Calculated properties

1. Er-doped anatase TiO2 with 2 Er substituting for Ti and 1 oxygen vacancy per 8 formula units, lowest arrangement found, stress-free, space group P1: r2SCAN+rVV10 (remark: not checked against measurements; the anatase cell is probably only metastable; the anatase cell is partly reconstructed) effective coordination number of Er 6.4, largest displacement of Er from its ideal site 1.06 Å, largest displacement of O from its ideal site 1.57 Å
2. Er-doped m-HfO2 (P21/c), 6.25 cat% Er, with 1.56% compensating O vacancies, clamped to the polar phase's (111) plane at -2% biaxial strain, in its own lowest orientation, one quasi-random Hf30Er2O63 cell: r2SCAN+rVV10 (remark: the monoclinic phase is strongly distorted) effective coordination number of Er 6.6, mean bond length of Er 2.266 Å, effective coordination number of Hf 6.3, mean bond length of Hf 2.111 Å, effective coordination number of O 3.3, mean bond length of O 2.121 Å
3. tetragonal (P42/nmc) ZrO2 with Er on 6.25% of the cation sites and compensating vacancies on 1.56% of the O sites, clamped to the polar phase's (001) plane at -2% biaxial strain, in its own lowest orientation, one quasi-random Zr30Er2O63 cell: r2SCAN+rVV10 effective coordination number of Er 7.7, mean bond length of Er 2.296 Å, effective coordination number of Zr 6.9, mean bond length of Zr 2.150 Å, effective coordination number of O 3.5, mean bond length of O 2.158 Å
4. antipolar orthorhombic (Pbca) ZrO2 with Er on 6.25% of the cation sites and compensating vacancies on 1.56% of the O sites, stress-free, one quasi-random Zr30Er2O63 cell: r2SCAN+rVV10 effective coordination number of Er 6.4, mean bond length of Er 2.249 Å, effective coordination number of Zr 6.7, mean bond length of Zr 2.147 Å, effective coordination number of O 3.4, mean bond length of O 2.150 Å
5. (Er, H) co-doped rutile TiO2 (1 Ti-site Er and 1 interstitial H in 8 f.u.), lowest arrangement found, stress-free, space group P1: r2SCAN+rVV10 (remark: not checked against measurements) effective coordination number of Er 6, largest displacement of Er from its ideal site 0.06 Å, largest displacement of O from its ideal site 0.29 Å, mean bond length of H 0.979 Å, shortest bond of H 0.979 Å, effective coordination number of H 1
6. polar orthorhombic Hf0.5Zr0.5O2 (space group 29) with cation-site Er at 6.25% and compensating O vacancies on 1.56% of the O sublattice, (111) film at +2% biaxial strain, one quasi-random Hf15Zr15Er2O63 cell: r2SCAN+rVV10 effective coordination number of Er 6.3, mean bond length of Er 2.264 Å, effective coordination number of Hf 6.6, mean bond length of Hf 2.141 Å, effective coordination number of Zr 6.5, mean bond length of Zr 2.149 Å